When the reaction CH3S* + H* → MeSH at a full inhibitor layer of methanethiol (bound by MeSH + OH* → CH3S* + H2O; 3.3 per nm²) on amorphous HfO2 surface bearing 6.7 OH groups per nm² (1.19 nm² supercell) is calculated with transition-state theory on rev-vdW-DF2//r²SCAN+rVV10 (remark: r2SCAN+rVV10 missed its lab check on layers' densities and losses; an unconfirmed saddle; one patch of a glass that a learned potential made; with estimated vibrations), the Arrhenius E_a of the forward reaction at 250 °C is 0.76 eV, the common logarithm of the forward-reaction rate coefficient in s⁻¹ at 250 °C is 6.1 and the log10 k_r (reverse reaction, k_r in s⁻¹) at 250 °C is 12.3.

When the elementary step CCC* → C2* + C* on the Al-terminated (110) surface of γ-phase TiAl is calculated with RPBE//rev-vdW-DF2 (remark: not checked against measurements), the energy of reaction with all species adsorbed separately is 0.53 eV.

We ran PBEsol on r²SCAN geometries on Ag migration by the vacancy mechanism in WC (P-6m2) (on W's site, paired with a vacancy of W, rich limits set by the pure elements or spontaneous vacancies, ignoring other compounds) (remark: the same calculation in r2SCAN missed its lab check; diffusion in real samples may be far faster) and found that its diffusion activation energy at the equilibrium vacancy concentration under W-rich conditions is 9.68 eV and its diffusion activation energy at the equilibrium vacancy concentration under C-rich conditions is 9.19 eV.

We ran ωB97M-V//ωB97X-D3(BJ) on the gas-phase formation of BBr2SiH3 and HBr from BBr3 and SiH4 by silylation and found that its ratio of the Eckart tunneling-corrected to the uncorrected rate constant for the highest TS at 100 °C is 1.4, its ratio of the Eckart tunneling-corrected to the uncorrected rate constant for the highest TS at 200 °C is 1.2, its ratio of the Eckart tunneling-corrected to the uncorrected rate constant for the highest TS at 300 °C is 1.1 and its ratio of the Eckart tunneling-corrected to the uncorrected rate constant for the highest TS at 400 °C is 1.1.

We ran HSE06 on r²SCAN+rVV10 geometries on defect pyrochlore BaTiO3 (zero applied stress) (remark: not checked against measurements; the defect-pyrochlore cell is probably only metastable; the defect-pyrochlore cell's phonons weren't tested) and found that its energy relative to perovskite is 1707.7 meV per formula unit.

We ran transition-state theory on CCSD(T)//PBE0-D3(BJ) on the gas-phase reaction Lu(OMe)3 → LuH(OMe)2 + HCHO (remark: not checked against measurements; the saddle lies below the separated products) and found that its log10 of the first-order rate coefficient at the high-pressure limit, in s⁻¹, at 200 °C is -9.9, its log10 of the first-order rate coefficient at the high-pressure limit, in s⁻¹, at 300 °C is -5.0 and its log10 of the first-order rate coefficient at the high-pressure limit, in s⁻¹, at 400 °C is -1.6.

When the reaction Ru(tmm)(CO)3 → Ru(tmm)(CO)2* + CO* (Ru(tmm)(CO)3 = tricarbonyl(trimethylenemethane)ruthenium) at a full inhibitor layer of pyridine (bound by pyridine → C5H4N* + ½ H2; 4.7 per nm²) on bare W(110) (1.48 nm² cell) is calculated with r²SCAN+rVV10 (remark: not checked against measurements; the inhibitors move aside, over an unknown barrier), the energy change of reaction from isolated reactants to adsorbed products is -0.06 eV.

We ran HSE06 ΔSCF on r²SCAN+rVV10 geometries on a C atom (bonded to 3 H and O) of intact adsorbed MeOH on bare α-Al2O3(0001) (coverage 0.73 per nm²) (remark: not checked against measurements) and found that its C 1s ΔBE vs. C bonded to 3 H and O in MeOH gas is 0.30 eV.

We ran r²SCAN with HSE06 band edges on Bi on the Zr site in m-ZrO2 (at the chemical-potential limit giving the lowest formation energy, Δμ(Bi) = -1.56 eV, Δμ(Zr) = -9.04 eV (elemental references)) (remark: not checked against measurements) and found that its formation energy at the VBM for charge state +1 is -0.54 eV, its formation energy at the VBM for charge state 0 is 1.47 eV, its formation energy at the VBM for charge state -1 is 3.41 eV and its energy of defect formation with the Fermi level at the gap centre is 0.81 eV.

When the isolated neutral Rh–Pd diatomic system (lowest state found, impact parameter b = 0, vs. E_cm) is calculated with scalar-relativistic ωB97M-V (remark: not checked against measurements), the classical turning point at 1 eV is 1.945 Å, the classical turning point at 3 eV is 1.823 Å, the classical turning point at 10 eV is 1.631 Å, the classical turning point at 30 eV is 1.411 Å, the classical turning point at 100 eV is 1.152 Å and the classical turning point at 300 eV is 0.919 Å.

We ran PBE0-D3(BJ)//ωB97X-D3(BJ) on the gas-phase reaction e + SnCl3(NH2) → SnCl2(NH2) + Cl⁺ + 2e (remark: not checked against measurements) and found that its thermochemical reaction threshold ΔE(0 K) is 16.49 eV.

When the reaction [C2H3O2]* + Ru(EtCp)2 → EtCp* + [C2H3O2]Ru(EtCp) (Ru(EtCp)2 = bis(ethylcyclopentadienyl)ruthenium) at a full inhibitor layer of acetic acid (bound by AcOH + OH* → C2H3O2* + H2O; 0.7 per nm²) on methylated a-SiO2 slab modeling SiOCH, bearing 2.8 Si-CH3 groups and 1.4 OH groups per nm² (supercell area 1.45 nm², p_gas = 10 Pa) is calculated with transition-state theory on ωB97M-V//r²SCAN+rVV10 (remark: not checked against measurements; a higher saddle may lie on the way; from a constrained structure, not a true saddle; one patch of a glass that a learned potential made; the slab may have a lower form; with estimated vibrations), the log10 of net reaction events per site per second at 150 °C, disregarding competing reactions is -31.5, the log10 of net reaction events per site per second at 250 °C, disregarding competing reactions is -25.7 and the log10 of net reaction events per site per second at 350 °C, disregarding competing reactions is -21.7.

When gaseous SiCl2(NEtMe)⁺ (singlet, cation of: dichloro(ethylmethylamido)silicon) is calculated with ωB97X-D3(BJ), the zero-point vibrational energy is 3.190 eV.

When the Al adatom on Al2La(331) (C15 phase, La-terminated) (lowest-energy termination, no surface reconstruction) is calculated with DFT (PBEsol) (remark: the same calculation in r2SCAN missed its lab check on pure metals' adatoms; a lower path may exist; this ideal face wouldn't be stable in equilibrium), the E_m⊥, migration barrier perpendicular to the [-110] direction is 2.09 eV.

We ran DFT (PBEsol) on a rutile cell of 16 TiO2 formula units in which 1 Mg and 2 Ta occupy Ti sites (lowest-energy configuration found, relaxed at zero stress, space group Cm, ideal rutile axes a ≤ b, single domain, clamped, 0 K) (remark: the same calculation in r2SCAN+rVV10 missed its lab check; the rutile cell can't hold a distortion that may lower it; functionals disagree on how polar it is; the cell is polar, so this may be a frozen ferroelectric's response; undoped rutile TiO2 comes out much too soft) and found that its mean static dielectric constant ε_0 is 201, its ε_a(0) is 182, its static relative permittivity along the b axis is 182 and its total (ionic + electronic) dielectric constant in the c direction is 238.

We ran ωB97M-V//ωB97X-D3(BJ) on gaseous InH2 (name: indium dihydride) and found that its indium 5p content of the orbital containing the added electron in the relaxed negative ion is 52 %, its indium 5s content of the orbital containing the added electron in the relaxed negative ion is 27 %, its hydrogen 1s content of the orbital containing the added electron in the relaxed negative ion is 19 % and its r_rms of the extra electron's orbital in the relaxed anion is 2.1 Å.

When an In atom (with a share of the trapped electrons; neighbours O at 2.05, 2.18, 2.25, 2.29 and 2.35 Å; nearest metal In at 2.99 Å; 1.94 Å from the defect) at an O vacancy (charge 0; the missing O was bonded to 3 In and 1 Zn; nearest metals In at 1.9 Å, In at 2.2 Å, Zn at 2.3 Å, In at 2.3 Å and Zn at 3.2 Å) in amorphous In-Ga-Zn oxide (In:Ga:Zn = 4:2:3) is calculated with r2SCAN meta-GGA (remark: not checked against measurements; a learned potential made the glass; it may ionize in a larger cell; with the core hole its sign may differ), the In 1s BE shift (initial state only) vs. mean In BE of the defect-free film is 0.09 eV and the In 1s BE shift (initial state only, same atom, defective minus pristine) is 0.40 eV.

When antipolar orthorhombic (Pbca) Hf0.5Zr0.5O2 with Ga on 3.12% of the cation sites, Sc on 3.12% of the cation sites and compensating vacancies on 1.56% of the O sites (stress-free, one quasi-random Hf15Zr15GaScO63 cell) is calculated with r²SCAN+rVV10, the Bader charge of Ga (average) is 2.00 e, the Bader charge of Hf (average) is 2.73 e, the Bader charge of Zr (average) is 2.68 e, the Bader charge of Sc (average) is 2.14 e and the Bader charge of O (average) is -1.35 e.

We ran CCSD(T)//ωB97X-D3(BJ) on the gas-phase dissociative electron attachment e⁻ + B(allyl)Me2 → BMe2 + allyl⁻ (remark: not checked against measurements) and found that its thermochemical reaction threshold ΔE(0 K) is 3.28 eV.

We ran LAK on LuNiSn4 (Cmmm, no. 65) (r2SCAN-relaxed structure, a < c < b) and found that its resistivity–mean free path product for transport along a, constant-λ approximation is 13.7 ×10⁻¹⁶ Ω m², its (ρ₀λ)_b, constant mean free path is 47.6 ×10⁻¹⁶ Ω m², its resistivity–mean free path product for transport along c, constant-λ approximation is 17.8 ×10⁻¹⁶ Ω m² and its resistivity scaling figure of merit ρλ (constant-λ approximation, from orientation-averaged σ) is 20.0 ×10⁻¹⁶ Ω m².

When SiMe3F adsorbed on Si(111), with one H on each top Si atom (adsorbed without dissociation, 0.87/nm²) is calculated with r²SCAN+rVV10 (remark: not checked against measurements), the adsorption energy E_ads (negative = exothermic) is -0.25 eV.

When the isolated neutral Ne–Ag diatomic system (lowest electronic state found, relative to the separated-atom limit) is calculated with scalar-relativistic ωB97M-V (remark: not checked against measurements), the interaction energy at a separation of 1.8 Å is 2.449 eV, the interaction energy at a separation of 2 Å is 1.121 eV, the interaction energy at a separation of 2.2 Å is 0.532 eV, the interaction energy at a separation of 2.4 Å is 0.259 eV, the interaction energy at a separation of 2.6 Å is 0.127 eV and the interaction energy at a separation of 2.8 Å is 0.061 eV.

When O vacancy with added H near the amorphous Al2O3/amorphous InGaZnO4 interface (a-Al2O3 side of interface 1, d = 1.2 Å) is calculated with HISS (remark: one site in one model; shallow levels aren't counted; the passivant doesn't stay bonded at the defect; includes a wider rearrangement of the stack), the equilibrium charge state over the entire bandgap of amorphous InGaZnO4 is 3 e.

When an O atom (neighbours Ga at 1.82 Å (which has 4 O), In at 2.05 Å (4 O), Zn at 2.17 Å (4 O); 3.08 Å from the defect) at an O vacancy holding one H (charge +1; as H on metal; the missing O was bonded to 2 In and 1 Ga; nearest metals Ga at 1.7 Å, In at 2.1 Å, Zn at 3.3 Å, In at 3.4 Å and In at 3.6 Å) in reduced-density amorphous InGaZnO4 (ρ = 4.75 g cm⁻³) is calculated with LAK ΔSCF on r²SCAN geometries (remark: not checked against measurements; a learned potential made the glass; includes a lasting rearrangement of the glass; without the cell's charged background, about 0.2 eV higher per unit of positive charge), the core-electron binding energy shift ΔCEBE of O 1s from the O mean in the defect-free film is -0.10 eV.

We ran optB88-vdW//rev-vdW-DF2 on surface-adsorbed cyclo-CH(SiH)CHCHCHCH on Si-terminated, (10-11)-oriented hexagonal MoSi2 (remark: the same calculation in rev-vdW-DF2 missed its lab check) and found that its ΔE_f (vs. SiH4(g), CH4(g), H2(g)) is 4.33 eV.

We ran HSE06 hybrid DFT on P on the O site in HfZrO4 (P21, no. 4) (ordered alloy, 2a site coordinated by 2 Zr, 1 Hf and 1 O at an average distance of 2.21 Å, chemical potentials set to those of the pure elements) (remark: an unsure finite-size correction; not checked against measurements) and found that its formation energy at the VBM for charge state +5 is -6.11 eV.

We ran CCSD(T)//ωB97X-D3(BJ) on the gas-phase dissociation AlH(OiPr) → Al(OiPr) + H (remark: not checked against measurements) and found that its bond dissociation energy at 0 K is 1.42 eV.

When Ge on the As site in c-BAs (defect charge of -1) is calculated with DFT (PBEsol), the germanium–boron distance for the 4 closest boron neighbors is 2.08 Å and the Ge–B stretching force constant for the 4 nearest B neighbors is 8.8 eV/Å².

When a surface Ru atom (bonded to 9 Ru, and to As of the adsorbate; 0.1 Å above the adsorbate-free surface's top heavy atom) beside intact adsorbed AsH3 on uncovered (0001) face of ruthenium (coverage = 0.99/nm2) is calculated with r²SCAN ΔSCF on r²SCAN+rVV10 geometries (remark: its lab check passed, but had no case like this; at best metastable, as a reacted form is lower), the Ru 3d5/2 BE (vs. E_F, one-point calibration to experiment) is 279.73 eV, the ruthenium 3d5/2 core-electron binding energy shift (ΔCEBE) from the same level in the substrate is -0.27 eV, the ΔBE_initial(Ru 3d5/2) vs. substrate peak is -0.30 eV and the final-state component of the Ru 3d5/2 CLS (referenced to the substrate line) is 0.03 eV.

When the reaction N-H* + MgCp2 → N-Mg(C5H5)* + CpH (first ligand exchange) on β-Si3N4 (0001) surface with NH2 and NH densities of 6.0 and 6.0 nm⁻², respectively (1.50 nm² surface cell) is calculated with rev-vdW-DF2//r²SCAN+rVV10 (remark: not checked against measurements; includes a rearrangement after desorption), the desorption energy of the gas-phase product is -0.29 eV.

When In on the Cu site in CuAl2 (I4/mcm, no. 140) is calculated with PBEsol + defect scattering theory (remark: not checked against measurements), the isotropic average of the dilute-limit defect resistivity per at.% is 1.12 μΩ cm per at.%.

When the gas-phase reaction TiI4 + SiH4 → TiHI3 + SiH3I is calculated with transition-state theory on CCSD(T)//PBE0-D3(BJ) (remark: not checked against measurements), the log10 of the effective first-order rate constant in s⁻¹ for 100 Pa of coreactant at 200 °C is -9.5, the log10 of the effective first-order rate constant in s⁻¹ for 100 Pa of coreactant at 300 °C is -7.3 and the log10 of the effective first-order rate constant in s⁻¹ for 100 Pa of coreactant at 400 °C is -5.7.